DFT results

| formula | space group | case | functional | remark | electron work function [eV] |
|---|---|---|---|---|---|
| (110) VMn2Zn surface | P4/mmm | 6.2 Å thin film | LDA | doubtful | 4.79 |
| (10-10) Ti3Cu4Ge2 surface | P-62m | 5.3 Å thin film | PBEsol | - | 3.83 |
| (100) Ta2Co surface | I4/mcm | 9.1 Å thin film | HSE06 | - | 3.64 |
| Al2C | P-3m1 | (11-20) surface, 6.2 Å film | r2SCAN | - | 4.50 |
| CeSi2 | I41/amd | (110) surface, 5.7 Å film | BEEF-vdW | - | 3.86 |
| (110) ScNi2Al surface | Fm-3m | 4.2 Å thin film | HSE06 | - | 3.40 |
| (11-20) Pd2NiAu surface | R-3m | 6.9 Å thin film | r2SCAN+rVV10 | - | 4.83 |
| (010) Ru3Ga2Al surface | Cmmm | 12.7 Å thin film | r2SCAN | - | 4.69 |
| Ir2PdGa3 | P4/mmm | (110) surface, 8.2 Å film | HISS | - | 4.99 |
| (110) Zr2NbAu surface | P4/mmm | 9.7 Å thin film | r2SCAN+SOC | - | 4.06 |
| PtTa2Se6 | - | point defect Mo(Ta) in a sheet, substituted fraction x = 1/6 | HSE06 | doubtful | 5.12 |
| (010) CaIrIn2 surface | Cmcm | 10.4 Å thin film | PBEsol | - | 2.80 |
| (101) V2Mn3Al surface | P4/mmm | 8.2 Å thin film | SOGGA | doubtful | 3.71 |
| (001) Na2IrO4 surface | C2/m | 15.7 Å thin film | r2SCAN | - | 4.55 |
| millerite (NiS) | R3m | (11-20) surface, 9.4 Å film | r2SCAN | - | 5.51 |
| Bi2Sb2S3Te3 | - | point defect Pb(Bi) in a sheet, substituted fraction x = 1/4 | r2SCAN+rVV10 | doubtful | 5.44 |
| URuGa | P-62m | (10-10) surface, 11.6 Å film | PBEsol | - | 3.51 |
| (101) NiCuIn4 surface | P4/mmm | 14.3 Å thin film | LDA | - | 4.31 |
| (110) Zr2NbIn surface | P4/mmm | 7.5 Å thin film | HSE12s+SOC | - | 4.27 |
| (10-10) delafossite silver aluminate surface | R-3m | 5.8 Å thin film | AM05 | - | 5.56 |
| (0001) ScPd2In2 surface | P-3m1 | 16.4 Å thin film | MS-PBEl | - | 3.98 |
| ScHf3C2S2 | P3m1 | (11-20) surface, 8.4 Å film | HSEsol | - | 3.36 |
| MoCo2Pt | I-4m2 | (100) surface, 5.5 Å film | PBEsol | - | 4.89 |
| (11-20) Y4C2Te surface | R-3m | 7.4 Å thin film | r2SCAN | - | 2.85 |
| (010) Ta2Pd surface | Fmmm | 12.8 Å thin film | HSE12 | - | 4.19 |
| (001) Sc2NiAl4Si2 surface | I4/mmm | 9.3 Å thin film | r2SCAN | - | 3.17 |
| (001) Ir5Rh4 surface | Immm | 5.7 Å thin film | HISS | - | 5.41 |
| TaMnTe2 | P2_1/c | isolated sheet, 2 ML | r2SCAN+D3(BJ) | - | 4.33 |
| (001) Pd4As surface | P-42_1c | 5.7 Å thin film | PBEsol | - | 4.70 |
| (100) CeAu4Zn2 surface | I4/mmm | 6.9 Å thin film | PBEsol | - | 4.54 |
| ZrNb3N4 | P-6m2 | (11-20) surface, 7.5 Å film | vdW-DF3-opt1 | - | 4.03 |
| (100) SrIrGe3 surface | I4mm | 8.9 Å thin film | r2SCAN+SOC | - | 3.97 |